Simulation summary

Within DD-PBE0 on HSE06 geometries, a chlorine-on-oxygen substitution next to a magnesium-on-zirconium substitution in baddeleyite (ZrO2) (charge -2, spin 1/2, on the O site with 3 Zr at a mean 2.09 Å, about C1 symmetry, nucleus: Zr with 7 O at 2.07 to 2.27 Å, 3.18 Å from the atom with the most spin) (remark: hardly checked against measurements for such a metal; the orbital term is left out, and may be large; the isotropic part lacks core polarization) is found to have a b(⁹¹Zr) (axial hf coupling, A∥ = a + 2b) of -6.98 MHz.
F on O's site next to N on O's site in HfZrO4 in Pc (polar orthorhombic phase, Hf and Zr in alternate (001) planes, charge +1, spin 1/2, on the O site with 1 Hf and 2 Zr at a mean 2.11 Å and the O site with 2 Hf and 1 Zr at a mean 2.11 Å, about C1 symmetry, nucleus: Zr with 6 O at 2.03 to 2.30 Å and 1 N at 2.22 Å, 2.22 Å from the atom with the most spin) was studied in DD-PBE0 on HSE06 geometries (remark: this charge is never the stable one; the isotropic part lacks core polarization), where its b(⁹¹Zr) (axial hf coupling, A∥ = a + 2b) equals -0.61 MHz.